Calculated properties

Task: estimate the rev-vdW-DF2 result for an adlayer of atomic C on Si/Ti-terminated Ti5Si3(0001) (1.44 nm² cell) (remark: not checked against measurements; the surface itself rearranges; a forced packing, past saturation).
Answer: mean energy of formation per adsorbate from CH4(g) and H2(g) at 16.0 per nm² 1.43 eV

Task: estimate the a mean-field microkinetic model on optB88-vdW//rev-vdW-DF2 (worse than guessing on published processes) result for thermal ALD of RhAl on Al/Rh-terminated RhAl(110) from RhF6, then AlI3, then H2 (doses: 10 Pa for 2 s then 100 Pa for 10 s then 100 Pa for 10 s, with 5 s purges) (remark: this model missed its lab check; saturation is unsure, as dense layers rebuild the surface; the window has gaps; a dose's limit may be the assumed depth at some temperatures; near this end, the outcome rests on a by-product's vapour pressure, which is very unsure; near this end, a gap in growth may be false, as a full layer can jam in the model).
Answer: lower bound of the atomic layer deposition temperature window, scanned over 50–400 °C 225 °C

Task: estimate the r2SCAN meta-GGA result for the Σ7 (321)[-111] symmetric tilt grain boundary in diamond-cubic Si (remark: from thin grains and few k-points, so it can be tenths of an eV off).
Answer: theoretical band gap 1.09 eV

Q: What does transition-state theory with Eckart tunneling on ωB97M-V//ωB97X-D3(BJ) give for the gas-phase addition of H2 to MoO2Cl2 to form Mo(OH)2Cl2 (remark: not checked against measurements; needs a change of spin, so may be far slower; may be far slower at low pressure; a path in another spin may be far faster)?
A: The log10 of the fraction of collisions leading to reaction at 100 °C (singlet path, high-pressure limit) is -31.1, the log10 of the fraction of collisions leading to reaction at 200 °C (singlet path, high-pressure limit) is -26.3, the log10 of the fraction of collisions leading to reaction at 300 °C (singlet path, high-pressure limit) is -22.7 and the log10 of the fraction of collisions leading to reaction at 400 °C (singlet path, high-pressure limit) is -20.0.

Task: estimate the HSE06 on r2SCAN geometries result for an In atom (neighbours O at 2.04, 2.07, 2.07 and 2.13 Å; nearest metal Ga at 3.23 Å; 4.82 Å from the defect) at an O vacancy holding two H (charge +1; as two H on metals; the missing O was bonded to 1 In and 2 Ga; nearest metals Ga at 1.8 Å, In at 2.4 Å, In at 3.1 Å, Ga at 3.3 Å and Ga at 3.4 Å) in a-InGaO (In:Ga = 1:2) (remark: a learned potential made the glass; this method's Ga and In couplings were 30 to 70% too small in two measured radicals; the isotropic part lacks core polarization; this form is never the stable one in HSE06).
Answer: isotropic part of the ¹¹⁵In hyperfine tensor 26.1 MHz, smallest-magnitude eigenvalue of the In-115 hyperfine matrix 24.5 MHz, ¹¹⁵In HFCC (intermediate-magnitude principal component) 24.8 MHz and principal ¹¹⁵In hyperfine coupling constant of greatest magnitude 29.0 MHz

Task: estimate the rev-vdW-DF2 result for adsorbed Ti(HCl)(NH2)Cl on N/Ti-terminated TiN(100) (remark: this method missed its lab check).
Answer: formation energy ΔE_f with respect to solid titanium and gaseous HCl, NH3 and H2 -3.15 eV

Task: estimate the rev-vdW-DF2 with spin-orbit coupling result for a heterostructure of monolayer MoS2 on polar monolayer CuInP2S6 (2×2 on 1×1, polar layer lattice-matched by strain and polarized toward MoS2, contact on its copper side) (remark: not checked against measurements).
Answer: VBO (MoS2 − polar layer) 0.126 eV, valence-band maximum (VBM) energy of MoS2 aligned to the vacuum beneath the polar layer -6.454 eV, ΔE_C (MoS2 − polar layer) 0.443 eV and lowest conduction-band energy of MoS2 referred to the vacuum on the polar-layer side of the heterostructure -4.774 eV

Q: What does r2SCAN + a Boltzmann size-effect model give for AgAuZn2 (space group Fm-3m) ((111) top surface, current along [10-1], single crystal with fully diffuse surfaces) (remark: not checked against measurements; its bulk resistivity comes from a calculation that missed its lab check)?
A: The ρ(295 K) of a square wire, w = h = 5 nm is 24.8 μΩ-cm, the ρ(295 K) of a square wire, w = h = 10 nm is 15.4 μΩ-cm and the ρ(295 K) of a square wire, w = h = 20 nm is 10.7 μΩ-cm.

Task: estimate the r2SCAN meta-GGA result for TiP-type HfP (space group P63/mmc).
Answer: a 3.665 Å and lattice parameter c 12.353 Å
Experimentally, it has a = 3.65, c = 12.38 Å (TiAs type, 298 K).

Q: What does LAK + Landauer transport give for the Σ57 (445)[1-10] symmetric tilt grain boundary in bcc Mo (remark: the same calculation in r2SCAN missed its lab check)?
A: The resistance-area product is 0.782 fΩ m², the average reflection probability R is 47.6 % and the area-normalised Landauer conductance, G/A is 0.6084 ×10¹⁵ S/m².

Task: estimate the r2SCAN meta-GGA result for a Hf atom (bonded to 5 O at 2.05 to 2.17 Å and 1 W at 3.32 Å; 2.7 Å into the amorphous HfO2 from the electrode's outer plane) in a stack of amorphous HfO2 layer contacted on both sides by W(110) (remark: one small model of the interface; the stack has a lower, rebuilt form).
Answer: net atomic charge of Hf from Bader analysis of the ground state 2.38 e and electron accumulation on the atom upon its core ionization, counted over bands within approx. 1 eV of the Fermi level 0.53

Task: estimate the RPBE//r2SCAN+rVV10 result for monolayer MoS2, after adsorbing 8.6 O per nm² (1.40 nm² cell) (remark: a rebuilt layer, which a real surface needn't reach).
Answer: shift of the vacuum level from the unmodified surface, relative to the potential deep in the slab 1.14 eV